First-principles data

We ran DFT (PBEsol) on a (100)-oriented surface of Ga$_{2}$Zn$_{3}$Ag$_{2}$ (C2/m, No. 12) (film 4.3 angstroms in thickness) and found that its work function φ is 4.4 eV.
We ran hybrid DFT (HSE06) on a (100)-oriented surface of NiPt$_{3}$La$_{3}$ (Imm2, No. 44) (film 6.0 angstroms in thickness) and found that its work function φ is 3.5 eV.
When the (110) surface of Ta2NbRu2Cu (P4mm) (8.5 Å film) is calculated with BEEF-vdW, the work function φ is 4.5 eV.
When a (110)-oriented surface of PdMoHf$_{2}$ (P4/mmm, No. 123) (film 7.0 angstroms in thickness) is calculated with r²SCAN+SOC, the work function φ is 4.2 eV.
When a (101)-oriented surface of Ti$_{5}$GeSb$_{2}$ (I4/mcm, No. 140) (film 6.9 angstroms in thickness) is calculated with r²SCAN+D3(BJ)-ATM, the work function φ is 3.8 eV.
When the (001) surface of Ag4Zn2Ga5 (C2/m) (18.9 Å film) is calculated with BEEF-vdW, the work function φ is 4.6 eV.
We ran DFT (PBEsol) on a (11$\bar{2}$0)-oriented surface of ZnPd$_{2}$Mg$_{6}$ (P$\bar{3}$m1, No. 164) (film 4.6 angstroms in thickness) and found that its work function φ is 3.5 eV.
When the (110) surface of V3AsN (Cmcm) (5.9 Å film) is calculated with hybrid DFT (HSE06), the work function φ is 3.8 eV.
We ran DFT (r2SCAN) on a sheet of MoReW$_{2}$S$_{6}$Se$_{2}$ (remark: doubtful) and found that its work function φ is 4.5 eV.
When a (001)-oriented surface of Al$_{8}$Au (I4/mmm, No. 139) (film 6.0 angstroms in thickness) is calculated with MGGAC, the work function φ is 4.8 eV.
We ran PBEsol+SOC on a (11$\bar{2}$0)-oriented surface of CoFe$_{5}$ (P$\bar{3}$m1, No. 164) (film 4.0 angstroms in thickness) and found that its work function φ is 4.9 eV.
We ran DFT (PBEsol) on a (010)-oriented surface of ordered Hf$_{0.6}$Ti$_{0.4}$C (Immm, No. 71) (film 6.8 angstroms in thickness) and found that its work function φ is 4.1 eV.